First-principles data

When the orthorhombic NiTeO4 (110) surface in Imma, No. 74 (film 6.4 angstroms in thickness) is calculated with PBEsol (remark: not the ground state), the E_surf is 0.3 J/m^2.
We ran r2SCAN on Sc substituting for Ca in K2NiF4-type Ca2SiO4 in I4/mmm (1 in 18) and found that its calculated largest eigenvalue gap in the neighborhood of the Fermi level is 4.168 eV and its calculated occupied-unoccupied gap is 0.433 eV.
When orthorhombic BaSrRu2O6 in Imm2, No. 44 is calculated with r2SCAN, the magnetic moment per atom is 0.4 μ_B/atom.
We ran r2SCAN on the orthorhombic YPtAl (010) surface in Pnma, No. 62 (film 6.6 angstroms in thickness) and found that its E_surf is 1.6 J/m^2.